Computed values

## H solute occupying an interstitial site at a Σ75 (3 -4 0)/(2 -11 10) asymmetric boundary in bcc Mo, θ = 52.2°, number 24 of 210 candidate sites, most stable first, ranked by a machine-learned force field, solute areal density 0.67 nm⁻²
RPBE results
remark: not checked against measurements
segregation energy relative to the most stable bulk Mo site (negative = bound): -0.61 eV